Simulation summary

Compound; Symmetry; Theory; Result
γ-InSe; -; r²SCAN; "rigidity modulus 11 GPa; Young modulus 29 GPa"
LiK2PS4; P-42m; HSE06; "calculated minimum direct band gap 3.89 eV; theoretical density 1.15 g/cm3"
InAgI4; I-4; DD-r²SCANH with spin-orbit coupling; calculated energy gap 3.60 eV
Mn4CsP3; P4/mmm; r²SCAN+rVV10; "theoretical density 4.40 g/cm3; cohesive energy 3.81 eV per atom"
BaI2; P4/nmm; G0W0 with spin-orbit coupling; calculated energy gap 4.57 eV
Sr2NiRuO6; Fm-3m; r²SCAN; "theoretical density 6.06 g/cm3; E_compound − E_competing phases 46 meV atom⁻¹; cohesive energy 5.16 eV per atom; density of states at the Fermi level 0.53 per eV per atom"
OsEu2H6; Fm-3m; HSE06; HSE06 band gap 2.07 eV
rhombohedral LaGaO3; R-3c; DD-RSH-CAM with spin-orbit coupling; calculated lowest direct band-to-band transition energy minus band gap in DD-RSH-CAM 0.08 eV
CrMnLiF6; P4_2nm; r²SCAN+U; ferromagnetic stabilization energy relative to the lowest competing magnetic order -1 meV per magnetic atom
A15 IrCr3; -; GGA-PBE; net spin moment 0.00 Bohr magnetons per atom
HgTl2SiTe4; P4/nbm; r²SCAN+rVV10; volume 31.5 A^3/atom
MnSe; P6_3/mmc; GGA-PBE; net spin moment 0.01 Bohr magnetons per atom
PbZnCs2; Cmcm; HSE06; calculated minimum direct band gap 0.82 eV
NiNbB2; Pnma; r²SCAN; "rigidity modulus 181 GPa; Young modulus 446 GPa"
InAlSi2O6; Fmm2; r²SCAN; volume 17.4 A^3/atom
GaRh2Li; Fm-3m; r²SCAN; E_f -0.55 eV per atom
Mn3Rb2Se4; Ibam; a test of r²SCAN+rVV10's magnetic order (no splitting calculated); mean altermagnetic spin-splitting energy calculated with the HSE06 hybrid functional 0.000 eV
cementite-type Co3C; -; r²SCAN; net spin moment 0.98 Bohr magnetons per atom
Sn3La5I; P6_3/mcm; GGA-PBE; "theoretical density 6.60 g/cm3; E_compound − E_competing phases -6 meV atom⁻¹; cohesive energy 4.42 eV per atom; density of states at the Fermi level 0.75 per eV per atom"
Ta3CeN5; Cmcm; GGA-PBE; net spin moment 0.00 Bohr magnetons per atom
ZrK2SiO5; P6_3/mmc; G0W0@r²SCAN; calculated direct–fundamental quasiparticle gap difference (G₀W₀, electron–hole interaction neglected) 0.00 eV
CsCl-type NiMn; -; r²SCAN; "largest atomic magnetic moment 3.78 Bohr magnetons; μ_0M_s 2.25 T; unsigned degree of spin polarisation at EF 39 %; ferromagnetic stabilization energy relative to the lowest competing magnetic order 17 meV per magnetic atom"
SnLaLiP2; R3m; r²SCAN; "theoretical density 4.18 g/cm3; cohesive energy 3.99 eV per atom"
RuZrCl8; P-1; r²SCAN+rVV10; volume 26.0 A^3/atom